hydroxylated α-Al2O3(0001), with 15.3 bridging OH per nm², Al atom (in C2H5Al; bonded to C, and to 3 O of the surface) of the adsorbed product of the step O-H* + O-AlEt2* → (O)2AlEt* + C2H6 (earlier: AlEt3 monomer binds at O-H and loses Et as C2H6), coverage 0.73 per nm² by PBEsol ΔSCF on r2SCAN+rVV10 geometries (remark: its lab check passed, but had no case like this; the product may have lower forms) => Al 2p3/2 core-level shift with respect to the substrate line -0.10 eV
Mo(NH)I3* → Mo(NH)I2* + I* on the Mo/N-terminated β-Mo2N(001) surface by harmonic transition-state theory on RPBE//rev-vdW-DF2 (remark: the program warned about an electronic state) => log10 k_f(200 °C) in s⁻¹ 12.0, log10 k_f(300 °C) in s⁻¹ 12.1, log10 k_f(400 °C) in s⁻¹ 12.1, log10 of the reverse rate constant in s⁻¹ at 300 °C, per site at unit coverages 7.3
wurtzite-type Al0.75Y0.25N in bulk form, ordered alloy with zigzag chains of the rarer cation, stress-free by PBEsol on r2SCAN+rVV10 geometries (remark: not checked against measurements) => calculated bandgap energy 2.75 eV
reaction of the OH⁻ anion with Si(OH)2F–OSi(OH)3 (model compound for SiO2) that cleaves the Si–O linkage in water, no further explicit waters, etchant at 1 mol/L, associative path by LC-ωPBE-D3(BJ)/SMD//B3LYP-D4 (remark: this method missed its lab check; with so few waters the separated reactants lie too high, so the etchant seems too reactive) => Gibbs free energy of the reactant complex relative to the separated reactants at 25 °C -75.5 kJ/mol, G(TS1) − G(separated reactants) for Si–O bond formation with H transfer at 25 °C -43.2 kJ/mol, ΔG of the adduct intermediate with respect to the separate reactants at 25 °C -83.3 kJ/mol, ΔG of TS2 vs. separated reactants (Si–O cleavage, 25 °C) -41.4 kJ/mol, Gibbs free energy of the product complex relative to the separated reactants at 25 °C -58.5 kJ/mol